DFT results

Within optB88-vdW//rev-vdW-DF2, Ru(Me-amd)2(CO) adsorbed on Ru/Si-terminated CsCl-type RuSi(110) (Me-amd: N,N'-dimethylacetamidinate) (remark: the same calculation in rev-vdW-DF2 missed its lab check) is found to have a formation energy E_f with respect to solid ruthenium and gaseous CH4, NH3, H2O and H2 of 8.00 eV.